Computed values

compound, space group, functional, remark, enthalpy of mixing ΔH_mix from the Fm-3m end members Ba2MgMoO6 and Ca2MgMoO6 [meV per atom]
BaCaMgMoO6, F-43m, r2SCANh, doubtful: the cell and its end members may not have kept one structure, 19.90